{"compound": "AuPdSn₈", "space_group": "No. 21", "system": "(010) face, 5.8 Å thick", "method": "PBE", "remark": "doubtful", "density of states within about 0.2 eV of the Fermi level [states/eV per atom]": 0.196}
{"compound": "ZrSiO4", "space_group": "I41/amd", "system": "(110) surface, 9.3 Å film", "method": "MACE-MPA-0 (machine-learned potential)", "surface energy [J/m2]": 1.1}
{"compound": "Al₅Cu₂Rh₅Ti₂", "space_group": "No. 99", "method": "PBEsol", "volume [Å³/atom]": 13}
{"compound": "C₃Sn₅", "space_group": "No. 215", "system": "point defect Bi_Sn (4-fold site), 1-in-20 replacement", "method": "PBE", "substitution energy [eV]": 0.1}
{"compound": "Al₂PSb", "space_group": "No. 46", "system": "point defect Ge_P (site 2 of 2), 1-in-8 replacement", "method": "PBE", "substitution energy [eV]": 1.4}
{"compound": "CdIn₃", "space_group": "No. 194", "system": "(0001) face, 13.5 Å thick", "method": "PBE", "remark": "doubtful", "density of states at the Fermi level [states/eV per atom]": 0.470}
{"compound": "Ga3PAsSb", "space_group": "Cm", "method": "PBEsol", "bulk modulus [GPa]": 67}
{"compound": "ZrO2", "space_group": "P42/nmc", "system": "(100) surface, 3.6 Å film", "method": "LDA", "calculated smallest direct gap [eV]": 3.554, "experiment": "ZrO2 (tetragonal, P42/nmc): smallest direct gap 5.87 eV (film, nanostructure, 5 nm layers in Al2O3 nanolaminate, Al2O3 absorption subtracted, optical transmission and reflection)"}